| Crystal | Symmetry | Case | Method | Remark | Result |
|---|---|---|---|---|---|
| cubic Si | Fd-3m | under [111] uniaxial compressive stress | r2SCAN | - | stored elastic energy at 12% strain in compression 183.9 meV atom⁻¹; stored elastic energy at 14% strain in compression 248.8 meV atom⁻¹; stored elastic energy at 16% strain in compression 321.9 meV atom⁻¹; stored elastic energy at 18% strain in compression 401.8 meV atom⁻¹; stored elastic energy at 19.4% strain in compression 458.4 meV atom⁻¹; stored elastic energy at 20% strain in compression 486.2 meV atom⁻¹ |
| hexagonal Ru | P63/mmc | hydrostatic tensile loading | r2SCAN | past the first instability in r2SCAN | E_strain at 10% mean linear strain 880.1 meV atom⁻¹; E_strain at 12% mean linear strain 1180.3 meV atom⁻¹; E_strain at 14% mean linear strain 1496.4 meV atom⁻¹; E_strain at 16% mean linear strain 1822.2 meV atom⁻¹; E_strain at 18% mean linear strain 2149.7 meV atom⁻¹ |
| hexagonal Ga1 N1 | P63mc | wurtzite, (10-10)[0001] shear, all other stress components relaxed | r2SCAN | - | deformation energy (21% strain in shear) 149.6 meV atom⁻¹; deformation energy (24.5% strain in shear) 201.8 meV atom⁻¹; deformation energy (28% strain in shear) 260.2 meV atom⁻¹; deformation energy (31.5% strain in shear) 323.6 meV atom⁻¹ |
| Al1 N1 | P63mc | ordered Sb-for-N substitution (1 per 8 N sites), wurtzite-type, uncharged Al8N7Sb cell in space group P3m1, [0001] tensile loading with all other stresses relaxed to zero | r2SCAN | - | strain energy at 10% tensile strain 100.9 meV atom⁻¹ |
| hexagonal C1 Si1 | P63mc | polytype 4H, tensile axis [2-1-13], other σij = 0 | r2SCAN | - | strain energy at 15% tensile strain 286.0 meV atom⁻¹; strain energy at 16.5% tensile strain 333.1 meV atom⁻¹; strain energy at 17.5% tensile strain 364.5 meV atom⁻¹; strain energy at 18.8% tensile strain 403.1 meV atom⁻¹; strain energy at 20% tensile strain 439.9 meV atom⁻¹ |
| Al | Fm-3m | in biaxial tension in (111), equal strains in the plane, free along its normal | r2SCAN | - | elastic strain energy per atom under a biaxial strain of 0.8% 1.1 meV atom⁻¹; elastic strain energy per atom under a biaxial strain of 2% 6.2 meV atom⁻¹; elastic strain energy per atom under a biaxial strain of 4% 22.4 meV atom⁻¹; elastic strain energy per atom under a biaxial strain of 6% 46.2 meV atom⁻¹; elastic strain energy per atom under a biaxial strain of 8% 75.4 meV atom⁻¹; elastic strain energy per atom under a biaxial strain of 10% 107.9 meV atom⁻¹ |
| trigonal O2 Si1 | P3121 | alpha-quartz, hydrostatic tensile loading | r2SCAN | - | E_strain at 0.8% mean linear strain 0.8 meV atom⁻¹; E_strain at 2% mean linear strain 4.9 meV atom⁻¹; E_strain at 3% mean linear strain 10.7 meV atom⁻¹; E_strain at 3.5% mean linear strain 14.2 meV atom⁻¹; E_strain at 3.8% mean linear strain 16.5 meV atom⁻¹ |
| cubic As1 Ga1 | F-43m | fully relaxed (110)[001] shear deformation | r2SCAN | - | deformation energy (1.4% strain in shear) 0.8 meV atom⁻¹; deformation energy (3.5% strain in shear) 5.2 meV atom⁻¹; deformation energy (7% strain in shear) 21.0 meV atom⁻¹; deformation energy (10.5% strain in shear) 47.1 meV atom⁻¹; deformation energy (14% strain in shear) 83.6 meV atom⁻¹; deformation energy (17.5% strain in shear) 130.2 meV atom⁻¹ |
| monoclinic Hf1 O2 | P21/c | baddeleyite form with β = 100° and a < b < c, stretched by the same strain in all directions in the (010) plane, thickness unconstrained | r2SCAN | - | elastic strain energy per atom under a biaxial strain of 0.8% 1.2 meV atom⁻¹; elastic strain energy per atom under a biaxial strain of 2% 8.1 meV atom⁻¹; elastic strain energy per atom under a biaxial strain of 3% 19.0 meV atom⁻¹; elastic strain energy per atom under a biaxial strain of 4% 34.5 meV atom⁻¹ |
| cubic Ta | Im-3m | one-dimensional strain normal to (110), laterally clamped | r2SCAN | - | strain energy at 1.2% tensile strain 2.3 meV atom⁻¹; strain energy at 3% tensile strain 14.3 meV atom⁻¹; strain energy at 6% tensile strain 54.1 meV atom⁻¹ |